Calculated properties

tetragonal Zn<sub>2</sub>La<sub>2</sub>AsSbO<sub>2</sub> (P4mm, No. 99), biaxially strained by +2.4% in the (001) plane | MACE-MPA-0 (machine-learned potential) (remark: without LO-TO splitting) | highest-frequency Γ mode without LO–TO splitting: 399 cm⁻¹
hexagonal Ti<sub>2</sub>Ge (P-62m, No. 189) | r²SCAN | ΔH<sub>f</sub>: -0.68 eV atom⁻¹
tetragonal Hg<sub>3</sub>AuCa (I4mm, No. 107), with the lattice vectors of CaAuZn<sub>3</sub> | r2SCAN+D3(BJ)-ATM | DOS within ~0.2 eV of E<sub>F</sub>: 0.379 states/eV per atom
orthorhombic AgPtCa<sub>6</sub> (Amm2, No. 38) | optPBE-vdW | DOS within ~0.2 eV of E<sub>F</sub>: 0.821 states/eV per atom
trigonal VW<sub>4</sub>HfN<sub>6</sub> (P3m1, No. 156) | r²SCAN (remark: not the ground state; doubtful) | crystal density: 14.39 g/cm3 | mean NN distance: 2.150 Å | lattice parameter along the a axis: 2.884 Å | unit-cell parameter c: 16.81 Å | ⟨d<sub>NN</sub>⟩ (W site, 6-fold coordination): 2.194 Å
orthorhombic ZrSi<sub>2</sub>C<sub>3</sub> (Imm2, No. 44) | sX-LDA | calculated minimum direct energy gap: 0.763 eV
Hf2Ru (P4/mmm) | HISS | mean atomic volume: 18.7 Å3/atom
TiZrHfS₆ (P3m1, no. 156), -0.75% axial strain in the [112̄0] direction | HSE06+D3(BJ) | mean atomic volume: 20.1 Å3/atom